Simulation summary

DFT-PBE predicts that SrFeCO2 (P4/mmm) (+0.75% uniaxial strain along [001]) has a magnetic moment per atom of 0.34 μ_B/atom.
DFT (LDA) gives ZrTiV2O8 (Imm2, #44) a magnetic moment per atom of 0.17 μ_B/atom.
DFT-PBE gives Pd3Fe (Fm-3m) a magnetic moment per atom of 1.01 μ_B/atom. Measurements on Pd3Fe (Cu3Au type, Pm-3m) find a saturation moment per atom of 1.06 μB (300 K).
DFT-PBE predicts that SrBiFeMnO6 (R3) (-4.5% uniaxial strain along [0001]) has a magnetic moment per atom of 0.80 μ_B/atom.